TiAs(001) surface (#198), film thickness 5.0 Å by PBEsol -> surface energy 0.62 J/m2
AgCu5 (Cmmm), (010) surface, 21.9 Å film by BEEF-vdW (remark: doubtful: it includes the strain energy of another functional's geometry) -> surface energy 1.43 J/m2
AgInBi(110) surface (#216), film thickness 12.0 Å by PBEsol+D3(BJ) (remark: doubtful: it includes the strain energy of another functional's geometry) -> surface energy 0.88 J/m2
ScInAl2N4(11-20) surface (#156), film thickness 6.6 Å by PET-OMat-S (machine-learned potential) -> surface energy 1.36 J/m2
Na2Cu2ZrS4 (C2/m), (010) surface, 5.5 Å film by PBEsol+U (remark: doubtful: it includes the strain energy of another functional's geometry) -> surface energy 0.77 J/m2
Ba4Rh2AuZn (P-6m2), (11-20) surface, 9.0 Å film by HSE06 (remark: doubtful: it includes the strain energy of another functional's geometry) -> surface energy 0.43 J/m2
Li4SrBi2(11-20) surface (#166), film thickness 11.9 Å by PET-MAD-S 1.6 (machine-learned potential) -> surface energy 0.67 J/m2
CuGe2P3(010) surface (#44), film thickness 11.3 Å by rev-vdW-DF2 (remark: doubtful: it includes the strain energy of another functional's geometry) -> surface energy 0.94 J/m2
B8 BaO(11-20) surface, film thickness 7.5 Å by r2SCAN -> surface energy 0.56 J/m2
RbAlPH(11-20) surface (#186), film thickness 4.0 Å by r2SCAN -> surface energy 0.44 J/m2
IrNi5Zn4 (P4/mmm), (110) surface, 7.4 Å film by HSE06 (remark: doubtful: it includes the strain energy of another functional's geometry) -> surface energy 1.84 J/m2
VMo3(010) surface (#71), film thickness 8.7 Å by HSE06 (remark: doubtful: it includes the strain energy of another functional's geometry) -> surface energy 3.22 J/m2
Zr5Ru(100) surface (#12), film thickness 10.2 Å by optB88-vdW (remark: doubtful: it includes the strain energy of another functional's geometry) -> surface energy 1.77 J/m2
K2MnI5 (I4mm), (100) surface, 12.5 Å film by r2SCAN+rVV10 -> surface energy 0.15 J/m2
Mg4Pt5Cu(110) surface (#123), film thickness 8.3 Å by MACE-MPA-0 (machine-learned potential) -> surface energy 1.38 J/m2
BaPd2Ga (R-3m), (11-20) surface, 8.8 Å film by HSE06 (remark: doubtful: it includes the strain energy of another functional's geometry) -> surface energy 0.79 J/m2
InAl8 (I4/mmm), (100) surface, 8.8 Å film by LDA (remark: doubtful: it includes the strain energy of another functional's geometry) -> surface energy 0.92 J/m2
RhCo(10-10) surface (#164), film thickness 4.5 Å by PBEsol -> surface energy 2.67 J/m2
W5Ag2(110) surface (#12), film thickness 13.1 Å by HISS (remark: doubtful: it includes the strain energy of another functional's geometry) -> surface energy 3.15 J/m2
PdNi4S8(001) surface (#216), film thickness 14.2 Å by WC (remark: doubtful: it includes the strain energy of another functional's geometry) -> surface energy 0.50 J/m2
Zn2Sn2GeO8(100) surface (#12), film thickness 15.6 Å by PBEsol -> surface energy 0.28 J/m2
C40 TaSi2(11-20) surface, film thickness 3.2 Å by LDA (remark: doubtful: it includes the strain energy of another functional's geometry) -> surface energy 2.47 J/m2
HfV2Ga4(101) surface (#139), film thickness 16.0 Å by PET-OMAD-S (machine-learned potential) -> surface energy 1.54 J/m2
SmSF(100) surface (#129), film thickness 5.8 Å by PBEsol -> surface energy 0.74 J/m2